| Formula | Space group | measured | Functional | Remark | Result |
|---|---|---|---|---|---|
| MgCd2ZnTe4 | I-4 | - | r2SCAN+rVV10 | - | lattice thermal conductivity along a at 300 K by the Boltzmann equation in r2SCAN 4.85 W/(m K); lattice thermal conductivity along b at 300 K by the Boltzmann equation in r2SCAN 4.85 W/(m K); lattice thermal conductivity along c at 300 K by the Boltzmann equation in r2SCAN 4.43 W/(m K); free path beyond which half of the heat is carried at 300 K by the Boltzmann equation in r2SCAN 199.1 nm; mean lattice thermal conductivity with one isotope of each element at 300 K by the Boltzmann equation in r2SCAN 4.77 W/(m K); share of the heat-carrying phonons' scattering that is by four-phonon collisions at 300 K by the Boltzmann equation in r2SCAN 20.6 % |
| monocalcium aluminate (CaAl2O4) | #11 | - | DFT-r2SCAN | - | lattice thermal conductivity along a at 300 K by the Boltzmann equation in r2SCAN 21.60 W/(m K); lattice thermal conductivity along b at 300 K by the Boltzmann equation in r2SCAN 16.25 W/(m K); lattice thermal conductivity along c at 300 K by the Boltzmann equation in r2SCAN 12.47 W/(m K); free path beyond which half of the heat is carried at 300 K by the Boltzmann equation in r2SCAN 40.7 nm; mean lattice thermal conductivity with one isotope of each element at 300 K by the Boltzmann equation in r2SCAN 16.81 W/(m K); share of the heat-carrying phonons' scattering that is by four-phonon collisions at 300 K by the Boltzmann equation in r2SCAN 3.5 % |
| MgGa2SiN4 | #121 | - | DFT-r2SCAN | - | lattice thermal conductivity along a at 300 K by the Boltzmann equation in r2SCAN 89.00 W/(m K); lattice thermal conductivity along b at 300 K by the Boltzmann equation in r2SCAN 89.00 W/(m K); lattice thermal conductivity along c at 300 K by the Boltzmann equation in r2SCAN 80.92 W/(m K); free path beyond which half of the heat is carried at 300 K by the Boltzmann equation in r2SCAN 296.7 nm; mean lattice thermal conductivity with one isotope of each element at 300 K by the Boltzmann equation in r2SCAN 92.22 W/(m K); share of the heat-carrying phonons' scattering that is by four-phonon collisions at 300 K by the Boltzmann equation in r2SCAN 2.0 % |
| chalcopyrite silver indium telluride | - | thermal conductivity 0.015 W/(cm K) (chalcopyrite) | DFT-r2SCAN | - | lattice thermal conductivity along a at 300 K by the Boltzmann equation in r2SCAN 1.80 W/(m K); lattice thermal conductivity along b at 300 K by the Boltzmann equation in r2SCAN 1.80 W/(m K); lattice thermal conductivity along c at 300 K by the Boltzmann equation in r2SCAN 2.00 W/(m K); free path beyond which half of the heat is carried at 300 K by the Boltzmann equation in r2SCAN 134.8 nm; mean lattice thermal conductivity with one isotope of each element at 300 K by the Boltzmann equation in r2SCAN 1.87 W/(m K); share of the heat-carrying phonons' scattering that is by four-phonon collisions at 300 K by the Boltzmann equation in r2SCAN 30.5 % |
| thiospinel magnesium thiochromite | - | - | DFT-r2SCAN | without scattering by spins | lattice thermal conductivity along a at 300 K by the Boltzmann equation in r2SCAN 20.85 W/(m K); lattice thermal conductivity along b at 300 K by the Boltzmann equation in r2SCAN 20.85 W/(m K); lattice thermal conductivity along c at 300 K by the Boltzmann equation in r2SCAN 20.85 W/(m K); mean lattice thermal conductivity with one isotope of each element at 300 K by the Boltzmann equation in r2SCAN 21.26 W/(m K); lattice thermal conductivity in its best direction at 300 K by the Boltzmann equation in r2SCAN 20.85 W/(m K) |
| Cd2SnSiP4 | I-4 | - | r2SCAN+rVV10 | - | lattice thermal conductivity along a at 300 K by the Boltzmann equation in r2SCAN 12.53 W/(m K); lattice thermal conductivity along b at 300 K by the Boltzmann equation in r2SCAN 12.53 W/(m K); lattice thermal conductivity along c at 300 K by the Boltzmann equation in r2SCAN 10.66 W/(m K); free path beyond which half of the heat is carried at 300 K by the Boltzmann equation in r2SCAN 417.7 nm; mean lattice thermal conductivity with one isotope of each element at 300 K by the Boltzmann equation in r2SCAN 12.27 W/(m K); share of the heat-carrying phonons' scattering that is by four-phonon collisions at 300 K by the Boltzmann equation in r2SCAN 12.7 % |
| nickel pyrovanadate (Ni2V2O7) | #14 | - | DFT-r2SCAN | without scattering by spins | lattice thermal conductivity along a at 300 K by the Boltzmann equation in r2SCAN 8.01 W/(m K); lattice thermal conductivity along b at 300 K by the Boltzmann equation in r2SCAN 9.44 W/(m K); lattice thermal conductivity along c at 300 K by the Boltzmann equation in r2SCAN 8.94 W/(m K); mean lattice thermal conductivity with one isotope of each element at 300 K by the Boltzmann equation in r2SCAN 8.90 W/(m K); lattice thermal conductivity in its best direction at 300 K by the Boltzmann equation in r2SCAN 9.44 W/(m K) |
| monoclinic hafnium molybdate | #15 | - | DFT-r2SCAN | - | lattice thermal conductivity along a at 300 K by the Boltzmann equation in r2SCAN 2.44 W/(m K); lattice thermal conductivity along b at 300 K by the Boltzmann equation in r2SCAN 1.95 W/(m K); lattice thermal conductivity along c at 300 K by the Boltzmann equation in r2SCAN 2.61 W/(m K); free path beyond which half of the heat is carried at 300 K by the Boltzmann equation in r2SCAN 13.1 nm; mean lattice thermal conductivity with one isotope of each element at 300 K by the Boltzmann equation in r2SCAN 2.45 W/(m K); share of the heat-carrying phonons' scattering that is by four-phonon collisions at 300 K by the Boltzmann equation in r2SCAN 19.3 % |
| MgTeO4 | #13 | - | DFT-r2SCAN | - | lattice thermal conductivity along a at 300 K by the Boltzmann equation in r2SCAN 11.55 W/(m K); lattice thermal conductivity along b at 300 K by the Boltzmann equation in r2SCAN 10.29 W/(m K); lattice thermal conductivity along c at 300 K by the Boltzmann equation in r2SCAN 15.69 W/(m K); free path beyond which half of the heat is carried at 300 K by the Boltzmann equation in r2SCAN 58.8 nm; mean lattice thermal conductivity with one isotope of each element at 300 K by the Boltzmann equation in r2SCAN 12.89 W/(m K); share of the heat-carrying phonons' scattering that is by four-phonon collisions at 300 K by the Boltzmann equation in r2SCAN 2.9 % |
| SrP3 | C2/m | - | DFT-r2SCAN | - | lattice thermal conductivity along a at 300 K by the Boltzmann equation in r2SCAN 2.43 W/(m K); lattice thermal conductivity along b at 300 K by the Boltzmann equation in r2SCAN 2.78 W/(m K); lattice thermal conductivity along c at 300 K by the Boltzmann equation in r2SCAN 2.90 W/(m K); free path beyond which half of the heat is carried at 300 K by the Boltzmann equation in r2SCAN 35.8 nm; mean lattice thermal conductivity with one isotope of each element at 300 K by the Boltzmann equation in r2SCAN 2.77 W/(m K); share of the heat-carrying phonons' scattering that is by four-phonon collisions at 300 K by the Boltzmann equation in r2SCAN 9.4 % |
| ordered In0.5Al0.5P | #115 | - | DFT-r2SCAN | - | lattice thermal conductivity along a at 300 K by the Boltzmann equation in r2SCAN 42.01 W/(m K); lattice thermal conductivity along b at 300 K by the Boltzmann equation in r2SCAN 42.01 W/(m K); lattice thermal conductivity along c at 300 K by the Boltzmann equation in r2SCAN 28.47 W/(m K); free path beyond which half of the heat is carried at 300 K by the Boltzmann equation in r2SCAN 295.2 nm; mean lattice thermal conductivity with one isotope of each element at 300 K by the Boltzmann equation in r2SCAN 37.60 W/(m K); share of the heat-carrying phonons' scattering that is by four-phonon collisions at 300 K by the Boltzmann equation in r2SCAN 7.6 % |
| KCuScTe3 | Cmcm | - | DFT-r2SCAN | without scattering by electrons; metallic, and in good metals electrons carry most of the heat; the lattice part leaves out scattering by electrons, so may be too high | lattice thermal conductivity along a at 300 K by the Boltzmann equation in r2SCAN 1.78 W/(m K); lattice thermal conductivity along b at 300 K by the Boltzmann equation in r2SCAN 0.32 W/(m K); lattice thermal conductivity along c at 300 K by the Boltzmann equation in r2SCAN 0.95 W/(m K); mean lattice thermal conductivity with one isotope of each element at 300 K by the Boltzmann equation in r2SCAN 1.02 W/(m K); lattice thermal conductivity in its best direction at 300 K by the Boltzmann equation in r2SCAN 1.78 W/(m K) |
| Ca2ZnO3 | P-3m1 | - | DFT-r2SCAN | - | lattice thermal conductivity along a at 300 K by the Boltzmann equation in r2SCAN 3.57 W/(m K); lattice thermal conductivity along b at 300 K by the Boltzmann equation in r2SCAN 3.57 W/(m K); lattice thermal conductivity along c at 300 K by the Boltzmann equation in r2SCAN 1.92 W/(m K); free path beyond which half of the heat is carried at 300 K by the Boltzmann equation in r2SCAN 2.3 nm; mean lattice thermal conductivity with one isotope of each element at 300 K by the Boltzmann equation in r2SCAN 3.04 W/(m K); share of the heat-carrying phonons' scattering that is by four-phonon collisions at 300 K by the Boltzmann equation in r2SCAN 24.5 % |
| CaBi2Te4 | #166 | - | r2SCAN+rVV10 | - | lattice thermal conductivity along a at 300 K by the Boltzmann equation in r2SCAN 2.74 W/(m K); lattice thermal conductivity along b at 300 K by the Boltzmann equation in r2SCAN 2.74 W/(m K); lattice thermal conductivity along c at 300 K by the Boltzmann equation in r2SCAN 0.84 W/(m K); free path beyond which half of the heat is carried at 300 K by the Boltzmann equation in r2SCAN 28.2 nm; share of the heat-carrying phonons' scattering that is by four-phonon collisions at 300 K by the Boltzmann equation in r2SCAN 9.1 %; lattice thermal conductivity in its best direction at 300 K by the Boltzmann equation in r2SCAN 2.74 W/(m K) |
| CaTi2SnO6 | Amm2 | - | DFT-r2SCAN | - | lattice thermal conductivity along a at 300 K by the Boltzmann equation in r2SCAN 6.79 W/(m K); lattice thermal conductivity along b at 300 K by the Boltzmann equation in r2SCAN 5.46 W/(m K); lattice thermal conductivity along c at 300 K by the Boltzmann equation in r2SCAN 3.36 W/(m K); free path beyond which half of the heat is carried at 300 K by the Boltzmann equation in r2SCAN 21.5 nm; mean lattice thermal conductivity with one isotope of each element at 300 K by the Boltzmann equation in r2SCAN 5.25 W/(m K); share of the heat-carrying phonons' scattering that is by four-phonon collisions at 300 K by the Boltzmann equation in r2SCAN 5.5 % |
| CsCa(CO3)F | #189 | - | DFT-r2SCAN | - | lattice thermal conductivity along a at 300 K by the Boltzmann equation in r2SCAN 1.47 W/(m K); lattice thermal conductivity along b at 300 K by the Boltzmann equation in r2SCAN 1.47 W/(m K); lattice thermal conductivity along c at 300 K by the Boltzmann equation in r2SCAN 2.18 W/(m K); free path beyond which half of the heat is carried at 300 K by the Boltzmann equation in r2SCAN 13.8 nm; mean lattice thermal conductivity with one isotope of each element at 300 K by the Boltzmann equation in r2SCAN 1.71 W/(m K); share of the heat-carrying phonons' scattering that is by four-phonon collisions at 300 K by the Boltzmann equation in r2SCAN 18.3 % |